Computed values

Crystal	Symmetry	System	Functional	Enthalpy difference with respect to the R-3 structure [meV per atom]
Ge	Ia-3	at p = 2.5 GPa	PET-MAD-S 1.6 (machine-learned potential)	-16.32